Relaxed structures from a DFT study of a Ga vacancy near the interface of SiO2 on the polar faces of Al0.25Ga0.75N

They can include metastable forms and reference structures, such as a clean host or a free molecule. Learned potentials proposed many of the starting structures, and made any amorphous part.

A periodic cell (Al20Ga58H6N75O73Si33, net moment 3 μB), relaxed in HSE06:
265
Lattice="11.4786 0 0 -0.4415 11.4701 0 0.8757 -0.6175 24.9292" pbc="T T T"
N 8.549 7.232 0.547
Si 4.253 9.262 0.572
N 9.448 4.109 0.689
N 0.236 6.467 0.704
N 1.091 3.332 0.842
N 6.258 4.931 0.795
N 3.316 5.714 0.779
N 1.965 0.296 0.882
N 10.445 1.057 0.917
N 7.255 1.856 0.878
N 4.18 2.609 0.95
N 10.885 9.527 0.905
N 7.807 10.3 0.886
N 5.383 8.045 1.067
N 4.623 10.891 1.139
Ga 8.073 5.404 1.244
N 2.649 8.832 1.156
Ga 11.21 4.678 1.322
Ga 10.343 7.685 1.292
Al 0.665 1.583 1.444
Ga 9.077 2.346 1.403
Ga 2.854 3.933 1.421
Al 5.029 6.187 1.424
Ga 1.988 6.968 1.429
Ga 7.265 8.497 1.398
Al 9.55 10.794 1.447
Ga 6.879 0.066 1.465
Ga 3.737 0.827 1.476
Ga 5.953 3.179 1.478
Al 1.173 10.001 1.455
N 0.677 1.61 3.318
N 11.217 4.665 3.282
N 8.087 5.426 3.257
N 5.041 6.184 3.342
N 10.327 7.694 3.271
N 7.231 8.463 3.345
N 1.12 9.971 3.344
N 9.482 10.762 3.328
N 6.839 0.082 3.391
N 3.748 0.853 3.404
N 9.028 2.371 3.351
N 5.955 3.182 3.415
N 2.854 3.972 3.37
N 1.991 6.96 3.389
N 4.169 9.201 3.554
Ga 10.371 1.093 3.942
Ga 1.073 3.41 3.95
Ga 9.44 4.182 3.925
Al 6.368 4.948 3.936
Ga 0.189 6.438 3.942
Ga 8.569 7.185 3.942
Al 5.501 7.934 3.933
Ga 10.802 9.474 3.932
Ga 1.971 0.314 3.974
Ga 7.264 1.878 4.004
Ga 4.173 2.662 3.994
Al 3.306 5.712 3.974
Al 2.397 8.72 3.971
Ga 7.715 10.25 3.987
Ga 4.629 11.031 3.998
N 6.368 4.949 5.841
N 5.467 7.991 5.848
N 1.963 0.331 5.899
N 10.354 1.093 5.883
N 7.23 1.831 5.939
N 4.151 2.641 5.932
N 1.026 3.424 5.89
N 9.479 4.191 5.883
N 3.27 5.727 5.87
N 0.209 6.424 5.908
N 8.563 7.22 5.895
N 2.424 8.714 5.895
N 10.795 9.492 5.872
N 7.661 10.293 5.934
N 4.636 11.006 5.958
Al 6.806 0.08 6.529
Ga 3.73 0.835 6.527
Ga 0.638 1.616 6.514
Ga 9.021 2.383 6.483
Ga 5.935 3.176 6.526
Ga 2.805 3.937 6.496
Al 11.212 4.669 6.487
Ga 8.118 5.437 6.545
Ga 5.053 6.216 6.542
Al 1.956 6.95 6.469
Ga 10.333 7.721 6.511
Ga 7.218 8.484 6.546
Al 4.182 9.231 6.48
Ga 1.077 10.014 6.505
Ga 9.465 10.77 6.499
N 6.79 0.101 8.421
N 9.005 2.375 8.403
N 2.825 3.903 8.428
N 11.204 4.646 8.371
N 1.952 6.936 8.369
N 4.209 9.218 8.396
N 9.466 10.76 8.431
N 3.692 0.875 8.479
N 0.665 1.572 8.454
N 5.889 3.22 8.478
N 8.061 5.428 8.502
N 5.088 6.229 8.533
N 10.301 7.758 8.452
N 7.165 8.47 8.506
N 1.085 10.082 8.461
Ga 2.407 8.746 8.924
Ga 10.329 1.095 9.012
Al 4.137 2.669 8.968
Ga 0.137 6.443 8.969
Ga 7.685 10.272 9.037
Ga 4.587 11.027 9.042
Al 1.967 0.357 9.075
Ga 7.234 1.904 9.05
Ga 1.05 3.379 9.083
Ga 9.438 4.153 9.056
Ga 3.305 5.666 9.062
Ga 8.539 7.225 9.141
Ga 10.801 9.524 9.117
Al 6.345 4.944 9.173
Al 5.449 7.993 9.178
N 4.095 2.722 10.802
N 2.376 8.675 10.847
N 10.309 1.114 10.912
N 0.17 6.478 10.892
N 1.988 0.377 11.022
N 7.269 1.916 10.993
N 1 3.303 11.03
N 9.446 4.103 10.968
N 3.223 5.714 11.043
N 7.71 10.29 10.954
N 4.542 11.017 11.034
N 6.324 4.937 11.134
N 8.55 7.24 11.078
N 10.842 9.573 11.112
Al 1.894 6.945 11.169
N 5.36 8.074 11.166
Ga 6.805 0.115 11.532
Ga 3.793 0.985 11.464
Al 0.554 1.529 11.597
Al 9.031 2.366 11.583
Ga 5.835 3.087 11.597
Ga 11.209 4.673 11.569
Al 3.952 9.322 11.645
Ga 1.194 10.03 11.598
Ga 9.45 10.828 11.568
Ga 2.763 3.888 11.682
Ga 8.17 5.408 11.694
Ga 7.232 8.54 11.711
Ga 4.98 6.221 11.84
Ga 10.349 7.73 11.769
O 5.112 2.078 13.06
O 2.623 9.706 13.075
O 11.701 0.931 13.208
H 2.813 3.806 13.207
O 6.928 -0.056 13.3
O 9.316 2.139 13.274
O 11.364 5.196 13.294
H 10.55 7.857 13.287
O 8.677 5.29 13.416
O 7.518 8.929 13.477
O 4.943 6.125 13.675
O 9.059 11.054 13.795
Si 10.29 1.088 13.994
Si 7.474 10.42 14.059
Si 10.063 5.288 14.225
Si 5.213 2.387 14.653
Si 2.944 9.346 14.669
O 6.353 3.548 14.817
O 3.29 7.787 14.755
O 4.275 10.223 14.834
Si 4.125 6.419 15.031
O 3.73 2.779 15.168
O 10.152 4.043 15.241
O 10.053 6.594 15.22
O 2.979 5.289 15.293
O 5.679 1.136 15.537
O 10.634 1.502 15.517
O 6.824 10.471 15.556
O 1.152 3.282 15.697
O 1.757 9.633 15.722
Si 2.68 3.797 15.849
Si 5.307 11.025 15.783
O 7.701 5.663 15.939
Si 11.067 2.999 16.023
Si 7.093 4.152 16.127
Si 8.888 6.737 16.313
O 5.017 6.602 16.412
O 8.527 8.327 16.489
O 10.764 9.75 16.504
O 8.135 3.096 16.764
Si 0.794 9.435 17.022
O 5.917 4.306 17.234
O 4.714 10.746 17.249
Si 9.353 9.488 17.269
O 2.962 3.8 17.422
O 8.523 10.855 17.546
O 10.63 3.133 17.589
O 0.829 7.931 17.678
Si 5.539 5.79 17.753
O 9.392 6.293 17.786
Si 9.077 3.057 18.091
O 1.24 10.536 18.144
O 6.858 6.318 18.59
Si 5.268 -0.235 18.775
Si 3.023 4.658 18.767
O 4.31 5.648 18.79
O 9.779 9.023 18.763
Si 8.382 0.159 18.864
O 8.9 1.67 18.875
O 1.699 5.596 18.87
O 6.8 0.156 18.968
Si 8.393 5.852 18.983
O 4.39 1.088 19.094
O 8.588 4.242 19.09
Si 1.223 7.134 19.057
O 2.53 7.948 19.544
O 4.378 9.918 19.62
Si 1.509 -0.333 19.65
O 1.937 1.209 19.816
O 3.195 3.507 19.888
O 11.464 -0.494 20.119
Si 3.381 1.913 20.077
Si 9.797 9.937 20.103
O 11.512 7.091 20.17
O 8.461 10.828 20.178
O 8.902 6.544 20.346
Si 3.155 9.175 20.351
O 2.002 10.266 20.648
Si 10.167 7.268 21.064
O 9.877 8.852 21.264
O 3.957 1.772 21.579
O 5.934 0.019 21.744
O 3.645 8.559 21.761
Si 5.124 1.205 22.526
O 10.203 6.774 22.617
O 1.47 7.181 22.822
Ga 5.994 10.308 22.946
Si 2.845 7.965 23.035
O 5.375 4.783 23.231
O 10.849 1.92 23.314
O 6.026 2.221 23.343
O 11.185 4.507 23.301
O 1.706 0.202 23.374
O 7.823 5.761 23.375
O 8.671 3.258 23.452
O 2.679 4.562 23.476
Ga 1.132 5.555 23.623
O 8.345 8.261 23.612
O 7.595 10.767 23.578
O 4.353 0.199 23.666
Ga 7.031 4.083 23.668
Si 8.972 6.753 23.692
O 10.21 10.223 23.653
Si 10.229 3.315 23.784
O 3.819 6.907 23.81
Ga 11.451 0.37 23.874
Si 4.054 5.264 23.912
O 5.329 8.987 23.936
O 2.51 9.332 23.93
Si 8.744 9.752 24.046
Si 2.939 -0.495 24.057
H 2.021 2.765 24.749
H 8.088 1.268 24.784
H 11.753 8.961 24.813
H 5.203 2.031 24.85

A periodic cell (Al20Ga58H6N75O73Si33, charge -1, net moment 2 μB), relaxed in HSE06:
265
Lattice="11.4786 0 0 -0.4415 11.4701 0 0.8757 -0.6175 24.9292" pbc="T T T"
N 8.551 7.229 0.541
N 9.45 4.109 0.696
N 0.241 6.468 0.712
Si 4.225 9.192 0.688
N 6.258 4.936 0.798
N 3.316 5.719 0.788
N 1.957 0.283 0.889
N 10.437 1.053 0.925
N 7.252 1.857 0.882
N 1.088 3.328 0.851
N 10.885 9.526 0.914
N 7.805 10.293 0.884
N 4.173 2.611 0.956
Ga 8.071 5.408 1.242
N 5.382 8.036 1.158
N 4.623 10.888 1.164
Ga 11.215 4.683 1.324
Ga 10.34 7.684 1.287
N 2.654 8.836 1.317
Al 0.663 1.574 1.446
Ga 9.072 2.346 1.404
Ga 2.852 3.945 1.422
Al 5.036 6.231 1.42
Ga 2.007 7.014 1.435
Ga 7.21 8.483 1.374
Al 9.544 10.783 1.448
Ga 6.873 0.058 1.452
Ga 3.733 0.818 1.464
Ga 5.947 3.185 1.474
Al 1.199 9.969 1.47
N 0.664 1.61 3.323
N 11.204 4.658 3.287
N 8.078 5.421 3.261
N 10.321 7.687 3.274
N 7.247 8.463 3.347
N 9.466 10.763 3.332
N 6.83 0.08 3.389
N 3.732 0.852 3.404
N 9.019 2.368 3.354
N 5.947 3.173 3.417
N 2.842 3.961 3.377
N 5.026 6.151 3.358
N 1.973 6.929 3.413
N 1.077 9.987 3.37
N 4.155 9.219 3.668
Al 5.497 7.924 3.846
Ga 10.36 1.088 3.936
Ga 1.063 3.407 3.945
Ga 9.429 4.18 3.92
Al 6.356 4.942 3.933
Ga 0.181 6.43 3.941
Ga 8.562 7.184 3.934
Al 2.376 8.715 3.899
Ga 10.781 9.471 3.932
Ga 1.955 0.31 3.972
Ga 7.255 1.873 3.996
Ga 4.162 2.659 3.986
Al 3.295 5.702 3.975
Ga 7.702 10.24 3.977
Ga 4.621 11.053 4.006
N 6.362 4.937 5.844
N 5.458 7.984 5.817
N 1.952 0.329 5.905
N 10.341 1.087 5.883
N 7.22 1.826 5.938
N 4.141 2.635 5.933
N 1.015 3.418 5.892
N 9.469 4.183 5.885
N 3.259 5.715 5.879
N 0.191 6.414 5.917
N 8.551 7.21 5.896
N 2.401 8.704 5.882
N 10.772 9.485 5.878
N 7.647 10.29 5.934
N 4.625 11.01 5.969
Al 1.943 6.947 6.449
Al 4.165 9.218 6.438
Al 6.797 0.075 6.522
Ga 3.717 0.831 6.523
Ga 0.625 1.611 6.504
Ga 9.009 2.378 6.474
Ga 5.924 3.17 6.519
Ga 2.794 3.93 6.49
Al 11.2 4.662 6.482
Ga 8.108 5.43 6.538
Ga 5.045 6.217 6.516
Ga 10.317 7.712 6.502
Ga 7.198 8.475 6.52
Ga 1.066 9.999 6.478
Ga 9.449 10.764 6.491
N 6.782 0.095 8.418
N 0.65 1.567 8.449
N 8.993 2.37 8.4
N 2.815 3.891 8.428
N 11.193 4.634 8.372
N 1.941 6.925 8.365
N 10.287 7.747 8.449
N 4.199 9.206 8.374
N 1.07 10.07 8.447
N 9.452 10.754 8.429
N 3.678 0.866 8.485
N 5.878 3.212 8.478
N 8.052 5.42 8.501
N 5.081 6.221 8.523
N 7.153 8.462 8.495
Ga 2.398 8.739 8.895
Al 1.945 0.343 9.048
Ga 10.315 1.089 9
Ga 7.224 1.898 9.042
Al 4.129 2.662 8.963
Ga 3.3 5.657 9.044
Ga 0.123 6.433 8.954
Ga 7.671 10.261 9.023
Ga 4.579 11.009 9.015
Ga 1.041 3.37 9.076
Ga 9.427 4.146 9.052
Ga 8.524 7.218 9.13
Ga 10.788 9.513 9.095
Al 6.335 4.938 9.163
Al 5.438 7.985 9.158
N 4.087 2.706 10.805
N 2.368 8.667 10.826
N 10.297 1.108 10.905
N 0.16 6.469 10.881
N 7.697 10.282 10.945
N 1.962 0.357 10.999
N 7.263 1.908 10.986
N 0.994 3.292 11.028
N 9.438 4.096 10.969
N 3.217 5.702 11.034
N 4.533 11.002 11.019
N 6.318 4.931 11.129
Al 1.887 6.934 11.133
N 8.539 7.233 11.072
N 10.829 9.56 11.098
N 5.351 8.066 11.156
Ga 3.762 0.954 11.39
Ga 6.793 0.11 11.522
Ga 9.439 10.818 11.537
Al 0.541 1.519 11.586
Al 9.022 2.358 11.578
Ga 5.833 3.082 11.596
Ga 11.203 4.665 11.561
Al 3.941 9.307 11.632
Ga 1.18 10.01 11.569
Ga 2.756 3.878 11.68
Ga 8.164 5.403 11.69
Ga 7.222 8.533 11.703
Ga 4.973 6.215 11.829
Ga 10.339 7.719 11.754
O 5.159 2.126 13.078
O 2.634 9.674 13.065
O 11.695 0.923 13.199
H 2.805 3.804 13.205
O 6.922 -0.061 13.291
O 9.313 2.137 13.271
O 11.37 5.194 13.286
H 10.542 7.849 13.273
O 8.684 5.304 13.415
O 7.512 8.928 13.47
O 4.947 6.138 13.67
O 9.052 11.054 13.812
Si 10.287 1.083 13.989
Si 7.469 10.419 14.054
Si 10.073 5.295 14.22
Si 5.246 2.421 14.663
Si 2.958 9.363 14.668
O 6.375 3.588 14.842
O 3.345 7.818 14.801
O 4.253 10.292 14.832
Si 4.152 6.43 15.038
O 3.758 2.803 15.178
O 10.168 4.051 15.238
O 10.073 6.6 15.218
O 2.99 5.311 15.294
O 5.717 1.169 15.548
O 10.649 1.511 15.507
O 6.816 10.47 15.55
O 1.173 3.293 15.692
O 1.757 9.639 15.71
Si 2.699 3.816 15.85
Si 5.312 11.055 15.782
Si 11.087 3.006 16.015
O 7.728 5.675 15.957
Si 7.123 4.166 16.151
Si 8.916 6.75 16.319
O 5.053 6.587 16.417
O 8.548 8.339 16.485
O 10.779 9.767 16.508
O 8.168 3.103 16.769
Si 0.81 9.446 17.022
O 5.959 4.308 17.273
Si 9.367 9.503 17.27
O 4.731 10.767 17.251
O 2.979 3.824 17.423
O 8.531 10.868 17.543
O 10.661 3.138 17.584
O 0.847 7.945 17.68
Si 5.569 5.795 17.771
O 9.422 6.313 17.792
Si 9.11 3.066 18.096
O 1.265 10.548 18.137
O 6.889 6.332 18.602
Si 5.286 -0.223 18.781
Si 3.044 4.673 18.774
O 4.335 5.66 18.8
O 9.79 9.035 18.762
Si 8.4 0.171 18.868
O 8.928 1.68 18.877
O 1.723 5.614 18.873
O 6.818 0.173 18.973
Si 8.427 5.868 18.993
O 4.409 1.102 19.093
O 8.626 4.257 19.089
Si 1.246 7.151 19.064
O 2.554 7.965 19.542
Si 1.534 -0.324 19.647
O 4.397 9.926 19.614
O 1.956 1.22 19.806
O 3.213 3.516 19.887
O 11.486 -0.484 20.103
Si 3.399 1.922 20.082
Si 9.819 9.948 20.104
O 11.535 7.106 20.171
O 8.485 10.84 20.177
O 8.936 6.557 20.352
Si 3.183 9.184 20.364
O 2.026 10.278 20.645
Si 10.198 7.28 21.081
O 9.909 8.865 21.262
O 3.97 1.774 21.578
O 5.914 -0.016 21.775
O 3.673 8.563 21.766
Si 5.124 1.194 22.541
O 10.232 6.792 22.629
O 1.499 7.168 22.808
Si 2.865 7.968 23.049
Ga 5.939 10.294 23.023
O 5.383 4.773 23.238
O 10.86 1.929 23.314
O 6.034 2.208 23.345
O 11.19 4.513 23.306
O 7.864 5.744 23.325
O 1.696 0.222 23.386
O 8.676 3.247 23.462
O 2.691 4.558 23.482
Ga 1.147 5.556 23.64
O 8.352 8.258 23.595
O 10.187 10.239 23.637
O 7.568 10.754 23.589
O 4.331 0.215 23.68
Ga 7.044 4.098 23.683
Si 8.983 6.752 23.694
Si 10.234 3.32 23.793
O 3.841 6.902 23.798
Ga 11.441 0.374 23.885
Si 4.065 5.265 23.925
O 2.473 9.344 23.888
O 5.242 9.03 24.043
Si 8.73 9.75 24.048
Si 2.922 -0.499 24.065
H 8.085 1.275 24.788
H 2.019 2.76 24.758
H 11.767 8.959 24.821
H 5.194 2.034 24.857

A periodic cell (Al20Ga58H6N75O73Si33, charge -2, net moment 1 μB), relaxed in HSE06:
265
Lattice="11.4786 0 0 -0.4415 11.4701 0 0.8757 -0.6175 24.9292" pbc="T T T"
N 8.541 7.229 0.545
N 9.444 4.109 0.697
N 0.233 6.465 0.71
Si 4.227 9.275 0.732
N 6.25 4.937 0.8
N 3.311 5.702 0.789
N 1.948 0.281 0.899
N 10.432 1.055 0.934
N 7.244 1.853 0.898
N 1.082 3.325 0.862
N 10.872 9.529 0.917
N 7.797 10.298 0.898
N 4.164 2.599 0.97
Ga 8.063 5.41 1.242
N 5.362 8.057 1.23
Ga 11.211 4.682 1.325
Ga 10.334 7.686 1.283
N 4.609 10.876 1.304
Ga 9.057 2.342 1.408
Ga 2.852 3.932 1.433
Al 5.027 6.242 1.418
Ga 2.01 7.023 1.413
Ga 7.196 8.496 1.384
N 2.64 8.834 1.355
Ga 6.809 0.042 1.463
Ga 3.767 0.773 1.475
Al 0.663 1.569 1.453
Ga 5.937 3.179 1.478
Al 1.193 9.968 1.475
Al 9.529 10.786 1.457
N 0.655 1.617 3.332
N 11.202 4.663 3.29
N 8.076 5.425 3.263
N 10.324 7.689 3.274
N 9.472 10.767 3.341
N 6.87 0.102 3.422
N 3.707 0.883 3.432
N 9.022 2.381 3.361
N 5.945 3.177 3.425
N 2.837 3.967 3.388
N 5.024 6.142 3.36
N 1.97 6.921 3.407
N 7.263 8.47 3.358
N 1.067 10.001 3.378
N 4.164 9.213 3.718
Al 5.501 7.926 3.803
Al 2.382 8.719 3.83
Ga 10.356 1.094 3.935
Ga 1.061 3.411 3.943
Ga 9.429 4.186 3.918
Al 6.353 4.942 3.931
Ga 0.185 6.434 3.934
Ga 8.565 7.188 3.932
Ga 10.781 9.475 3.93
Ga 4.627 11.058 3.896
Ga 1.953 0.322 3.975
Ga 7.26 1.881 4.001
Ga 4.157 2.664 3.992
Al 3.293 5.705 3.971
Ga 7.706 10.251 3.982
N 6.364 4.941 5.846
N 5.466 7.979 5.806
N 1.946 0.333 5.915
N 10.339 1.091 5.888
N 7.223 1.839 5.95
N 4.143 2.646 5.947
N 1.014 3.423 5.896
N 9.47 4.188 5.888
N 3.259 5.718 5.88
N 0.192 6.415 5.917
N 8.554 7.209 5.898
N 2.399 8.704 5.867
N 10.77 9.486 5.88
N 7.653 10.289 5.945
N 4.627 11.019 5.941
Al 1.946 6.955 6.434
Al 4.168 9.229 6.389
Al 6.788 0.078 6.494
Ga 3.728 0.827 6.495
Ga 0.624 1.615 6.497
Ga 9.009 2.384 6.472
Ga 5.925 3.176 6.517
Ga 2.794 3.934 6.486
Al 11.201 4.665 6.478
Ga 8.108 5.433 6.533
Ga 5.047 6.224 6.501
Ga 10.318 7.712 6.494
Ga 7.197 8.476 6.506
Ga 1.072 9.996 6.455
Ga 9.449 10.766 6.486
N 6.783 0.098 8.404
N 0.647 1.572 8.447
N 8.994 2.375 8.402
N 2.813 3.893 8.43
N 11.192 4.635 8.372
N 1.942 6.925 8.364
N 10.286 7.746 8.445
N 4.203 9.204 8.35
N 1.068 10.068 8.435
N 9.454 10.757 8.43
N 3.678 0.867 8.48
N 5.879 3.216 8.482
N 8.053 5.421 8.502
N 5.083 6.222 8.519
N 7.154 8.461 8.491
Al 4.129 2.663 8.95
Ga 0.123 6.434 8.943
Ga 2.405 8.744 8.869
Al 1.941 0.341 9.02
Ga 10.315 1.094 8.989
Ga 7.223 1.897 9.03
Ga 9.426 4.149 9.048
Ga 3.305 5.657 9.031
Ga 7.666 10.263 9.003
Ga 4.582 11.005 8.984
Ga 1.042 3.372 9.071
Ga 8.523 7.22 9.122
Al 5.438 7.987 9.139
Ga 10.79 9.511 9.075
Al 6.336 4.941 9.157
N 4.088 2.702 10.8
N 2.371 8.669 10.807
N 10.297 1.11 10.899
N 0.161 6.468 10.874
N 7.693 10.283 10.932
N 1.95 0.351 10.98
N 7.264 1.907 10.977
N 0.995 3.291 11.027
N 9.439 4.098 10.97
N 3.22 5.702 11.029
N 4.533 10.996 11.002
N 6.319 4.933 11.127
Al 1.891 6.936 11.102
N 8.539 7.233 11.068
N 5.352 8.066 11.148
N 10.827 9.555 11.084
Ga 3.75 0.94 11.329
Ga 6.789 0.111 11.509
Ga 1.177 10.003 11.537
Ga 9.438 10.816 11.498
Al 0.54 1.518 11.577
Al 9.02 2.358 11.572
Ga 5.836 3.082 11.587
Ga 11.206 4.667 11.555
Al 3.942 9.303 11.619
Ga 2.759 3.877 11.674
Ga 8.164 5.404 11.687
Ga 10.339 7.718 11.744
Ga 7.221 8.535 11.692
Ga 4.974 6.217 11.821
O 5.191 2.157 13.087
O 2.65 9.65 13.059
O 11.696 0.927 13.193
H 2.808 3.806 13.201
O 6.92 -0.062 13.28
O 9.314 2.14 13.267
O 11.369 5.194 13.283
H 10.544 7.85 13.262
O 8.684 5.309 13.416
O 7.515 8.932 13.462
O 4.95 6.148 13.667
O 9.05 11.061 13.828
Si 10.287 1.085 13.984
Si 7.471 10.424 14.046
Si 10.074 5.3 14.217
Si 5.262 2.438 14.666
Si 2.965 9.368 14.666
O 3.376 7.833 14.835
O 4.237 10.326 14.84
O 6.384 3.607 14.861
Si 4.167 6.434 15.043
O 3.77 2.812 15.181
O 10.174 4.061 15.243
O 10.078 6.606 15.217
O 2.999 5.32 15.296
O 10.658 1.519 15.5
O 6.813 10.471 15.541
O 5.733 1.184 15.553
O 1.182 3.302 15.693
O 1.749 9.632 15.698
Si 5.316 11.068 15.783
Si 2.71 3.824 15.85
Si 11.095 3.012 16.012
O 7.741 5.678 15.97
Si 7.138 4.169 16.17
Si 8.927 6.755 16.325
O 5.072 6.572 16.423
O 8.552 8.342 16.491
O 10.779 9.771 16.514
O 8.184 3.101 16.775
Si 0.812 9.442 17.019
O 5.981 4.303 17.301
Si 9.368 9.508 17.278
O 4.756 10.77 17.257
O 2.993 3.831 17.423
O 10.674 3.136 17.584
O 8.527 10.869 17.55
O 0.842 7.94 17.678
Si 5.583 5.792 17.785
O 9.437 6.318 17.796
Si 9.125 3.065 18.102
O 1.278 10.546 18.128
O 6.903 6.336 18.61
Si 5.297 -0.229 18.792
Si 3.055 4.671 18.78
O 4.345 5.66 18.809
O 9.789 9.036 18.767
Si 8.407 0.17 18.884
O 8.938 1.68 18.884
O 1.733 5.611 18.872
O 6.826 0.174 18.997
Si 8.443 5.874 19
O 4.418 1.099 19.084
O 8.644 4.261 19.09
Si 1.25 7.149 19.065
O 2.558 7.97 19.524
Si 1.546 -0.326 19.641
O 4.397 9.919 19.613
O 1.97 1.218 19.799
O 3.225 3.51 19.887
O 11.495 -0.479 20.084
Si 3.416 1.914 20.086
Si 9.832 9.948 20.111
O 11.541 7.095 20.171
O 8.501 10.842 20.186
O 8.947 6.564 20.355
Si 3.186 9.175 20.371
O 2.029 10.273 20.64
Si 10.21 7.278 21.096
O 9.943 8.867 21.265
O 3.994 1.753 21.572
O 5.909 -0.075 21.82
O 3.658 8.536 21.762
Si 5.139 1.163 22.552
O 10.221 6.788 22.637
O 1.485 7.166 22.805
Si 2.863 7.956 23.064
Ga 5.866 10.246 23.13
O 5.368 4.747 23.232
O 10.857 1.933 23.315
O 6.043 2.192 23.34
O 11.188 4.512 23.301
O 7.846 5.753 23.33
O 1.683 0.211 23.392
O 8.675 3.262 23.452
O 2.672 4.511 23.489
Ga 1.149 5.551 23.643
O 8.351 8.266 23.599
O 10.145 10.265 23.626
O 7.516 10.745 23.624
O 4.316 0.208 23.688
Ga 7.036 4.097 23.691
Si 8.968 6.758 23.705
Si 10.231 3.323 23.795
O 3.787 6.846 23.799
Ga 11.43 0.376 23.899
Si 4.047 5.227 23.928
O 2.458 9.339 23.884
O 5.195 8.89 24.021
Si 2.91 -0.505 24.081
Si 8.699 9.763 24.068
H 8.067 1.257 24.805
H 2.02 2.762 24.769
H 11.758 8.964 24.825
H 5.18 2.018 24.874
